Calculated properties

Formula & Symmetry & Case & Functional & Remark & Result \\
\hline
monoclinic Ga₆Al₂P₃As₅ & Pm, No. 6 & neutral P monovacancy (site 2 of 3), 32 atoms per supercell & DFT (PBEsol) & - & calculated energy gap between occupied and unoccupied states 0.000 eV \\
orthorhombic InGaSe₂ & Pmm2, No. 25 & substitutional Pb on the Ga site (site 2 of 2), 1 out of 8 & rVV10 & - & calculated energy gap between occupied and unoccupied states 0.000 eV \\
monoclinic RbVOBr₄ & C2, No. 5 & - & LDA+U & - & calculated energy gap between occupied and unoccupied states 1.158 eV \\
alpha-gadolinium sesquisulfide & - & substitutional As on the S site (site 3 of 3), 1 out of 24 & DFT (PBEsol) & - & calculated energy gap between occupied and unoccupied states 0.047 eV \\
tetragonal Sc₃Ga₃Al₂N₈ & P4̄, No. 81 & neutral Al monovacancy (site 1 of 2), 32 atoms per supercell & HSE06 hybrid DFT & - & calculated energy gap between occupied and unoccupied states 0.000 eV; M_tot per cell 1 Bohr magnetons; largest single-site spin moment (m_max) 0.181 Bohr magnetons \\
monoclinic Zn₂Ti₃O₈ & C2/m, No. 12 & substitutional Sb on the Zn site, 1 out of 4 & HSE06 hybrid DFT & - & calculated energy gap between occupied and unoccupied states 1.322 eV \\
orthorhombic Pb₈SSe₆Te & Cmmm, No. 65 & substitutional Sb on the Se site (site 2 of 2), 1 out of 12 & rev-vdW-DF2 & - & calculated energy gap between occupied and unoccupied states 0.000 eV \\
trigonal In₅Ga₃As₈ & P3m1, No. 156 & neutral antisite As on the Ga sublattice, 32 atoms per supercell & DFT-LDA & - & calculated energy gap between occupied and unoccupied states 0.000 eV \\
In2GaN3 & C2221 & neutral Ga vacancy, 24-atom cell & BLYP & - & calculated energy gap between occupied and unoccupied states 0.000 eV \\
monoclinic La₆P₃As₂Bi & C2/m, No. 12 & neutral antisite P on the As sublattice, 36 atoms per supercell & r2SCAN meta-GGA & - & calculated energy gap between occupied and unoccupied states 0.000 eV \\
monoclinic Ag₂SiS₃ & Cc, No. 9 & substitutional Pt on the Ag site (site 1 of 2), 1 out of 12 & HSE06 hybrid DFT & - & calculated energy gap between occupied and unoccupied states 1.288 eV; M_tot per cell 1 Bohr magnetons; largest single-site spin moment (m_max) 0.461 Bohr magnetons \\
triclinic Zr₃Ti₂S₁₀ & P1̄, No. 2 & substitutional Sb on the S site (site 2 of 5), 1 out of 20 & HSE06+D3(BJ) & - & calculated energy gap between occupied and unoccupied states 0.000 eV \\
tetragonal BaTi₂Nb₂O₆ & P4/mmm, No. 123 & - & HSE06 hybrid DFT & - & calculated energy gap between occupied and unoccupied states 0.000 eV \\
In3Ga5P2Sb6 & Pmm2 & Se substituting for P (next to 2 Ga and 2 In), 1 in 4 & GAM & - & calculated energy gap between occupied and unoccupied states 0.000 eV \\
orthorhombic Al₂NP & Pmn2₁, No. 31 & neutral N monovacancy, 32 atoms per supercell & DFT-LDA & doubtful: the moment doesn't fit the electron count, so bands are partly filled on this k-mesh & calculated energy gap between occupied and unoccupied states 0.000 eV \\
Ga3AlSb4 & Amm2 & Pb substituting for Ga (site 2 of 2), 16.7% Pb & WC & - & calculated energy gap between occupied and unoccupied states 0.000 eV \\